Computed values

Pd5Au4In [Cmmm], (100) surface by r2SCAN meta-GGA -> WF 5.05 eV
CaHg3O2 [C2/m] by HSE06 hybrid DFT -> calculated lowest direct bandgap 1.63 eV
Nb16Co15Ge16 [I-43m, No. 217] by r2SCAN meta-GGA -> cell volume per atom 15.4 Å³ per atom
BaPdO2 [Cmcm, No. 63] by r2SCAN meta-GGA -> mass density 6.02 g/cc, energy above the convex hull of competing phases 21 meV atom⁻¹, cohesive energy 4.76 eV per atom
MgZnSnO4 (001) [I-42d, No. 122] by r2SCAN meta-GGA -> surface energy γ 1.35 J/m2
Cs2K [P42/mnm], (001) surface by r2SCAN meta-GGA (remark: perhaps lowered by a distortion) -> surface energy γ 0.09 J/m2
BeGa2GeN4 [Pmn21, No. 31] by r2SCAN meta-GGA -> mass density 5.60 g/cc, energy above the convex hull of competing phases 19 meV atom⁻¹, cohesive energy 4.75 eV per atom
aluminium monoxycarbide (Al2CO) [I-42d, No. 122], (110) surface by r2SCAN meta-GGA -> E_vac − E_VBM 5.12 eV
Rb2AsI5 [I4mm] by r²SCAN+rVV10 -> magnetic moment 0.00 μB per atom
Be2Ge3As2Te [P-4m2, No. 115] by G0W0 with spin-orbit coupling -> calculated energy gap 1.27 eV
BaCa7Mn15BeP16 [Cm, No. 8] by r2SCAN meta-GGA -> energy above the convex hull of competing phases 35 meV atom⁻¹
Li2W2O7 [P-1], (001) surface by r2SCAN meta-GGA -> surface energy γ 0.36 J/m2